DFT results

| Compound | Space group | Functional | Remark | Result |
|---|---|---|---|---|
| monolayer PtS<sub>2</sub> stacked on monolayer In2Se3-tet | - | r2SCAN+rVV10 | - | adhesion energy 13.1 meV/Å^2; interlayer separation 3.42 angstrom; interface dipole Δ 0.0748 eV |
| BAs (110)/MgAl<sub>2</sub>O<sub>4</sub> (110) | - | r2SCAN+rVV10 | - | interface separation energy 1.49 J/m²; shortest distance across the interface 1.44 angstrom; interface dipole Δ 1.55 eV |
| GaAs (110)/ThO<sub>2</sub> (110) interface | - | r2SCAN+rVV10 with HSE06 band edges | - | valence band discontinuity ΔE<sub>v</sub> (positive if higher in GaAs) 3.57 eV; conduction band discontinuity ΔE<sub>c</sub> (positive if higher in GaAs) -1.16 eV |
| vanadium monoboride | Pnma | r2SCAN+rVV10 | - | net magnetic moment μ 0.00 μB per atom |
| Fm-3m Rh(111) on P-3m1 Ba3MgNb2O9(11-20) | - | r2SCAN+rVV10 | this method failed a lab check: work of separation | interface separation energy 1.38 J/m² |
| film of Pt (100) on B<sub>6</sub>O (10-11), lattice match 2 | - | r2SCAN+rVV10 with HSE06 band edges | this method failed a lab check: a barrier's change between two metals on one substrate | Schottky barrier to the conduction band 2.06 eV; Schottky barrier to the valence band 0.749 eV |
| film of BaNiO3(10-10) (P63/mmc) on MoS2(0001) (P63/mmc) | - | r2SCAN+rVV10 | - | interface separation energy 0.362 J/m²; shortest distance across the interface 3.40 angstrom; interface dipole Δ -0.659 eV |
| monolayer Mg(OH)<sub>2</sub> stacked on monolayer Mo<sub>0.75</sub>W<sub>0.25</sub>Se<sub>2</sub> | - | r2SCAN+rVV10 | - | adhesion energy 14.1 meV/Å^2; interlayer separation 2.68 angstrom; interface dipole Δ -0.115 eV |
| film of Ca (110) on BeTe (110) | - | r2SCAN+rVV10 with HSE06 band edges | this method failed a lab check: a barrier's change between two metals on one substrate | Schottky barrier to the conduction band 0.650 eV; Schottky barrier to the valence band 1.73 eV |
| monolayer In2Se3-tet stacked on monolayer SbI<sub>3</sub> | - | r2SCAN+rVV10 with HSE06 band edges | - | conduction band discontinuity ΔE<sub>c</sub> (positive if higher in In<sub>2</sub>Se<sub>3</sub>-tet) 0.0341 eV |
| Li<sub>2</sub>Se (111)/RbSmO<sub>2</sub> (0001) interface | - | r2SCAN+rVV10 with HSE06 band edges | 4f levels left out | valence band discontinuity ΔE<sub>v</sub> (positive if higher in Li<sub>2</sub>Se) -1.84 eV; conduction band discontinuity ΔE<sub>c</sub> (positive if higher in Li<sub>2</sub>Se) -3.05 eV |
| ScAlN<sub>2</sub> (010) [wurtzite (10-10)]/Rh<sub>2</sub>S<sub>3</sub> (001) interface | - | r2SCAN+rVV10 with HSE06 band edges | - | valence band discontinuity ΔE<sub>v</sub> (positive if higher in ScAlN<sub>2</sub>) -1.06 eV; conduction band discontinuity ΔE<sub>c</sub> (positive if higher in ScAlN<sub>2</sub>) 2.01 eV |